First-principles data

Q: What does PBE give for V2FeZn3 (P63/mmc)?
A: The unit-cell parameter a is 4.825 Å and the cell parameter along the c axis is 16.15 Å.

Q: What does r2SCAN give for LuGaO3 (lutetium gallium oxide) (P6_3/mmc)?
A: The hole effective mass mh* harmonically averaged over directions is 1.189 m₀.